Calculated properties

With HSE06, we obtain for the Si$_{B}$–V$_{N}$ center in cubic boron nitride (charge -1, spin 1/2, about C1 symmetry, nucleus: B with 3 N at 1.54 to 1.62 Å and 1 Si at 2.00 Å, 2.72 Å from the atom with the most spin) (remark: in a test radical the isotropic part was over 25% off the all-electron value) an isotropic hyperfine parameter a for ¹¹B of 30.9 MHz and an A$_{dip}$(¹¹B) (A∥ = A$_{iso}$ + 2A_dip) of 4.93 MHz.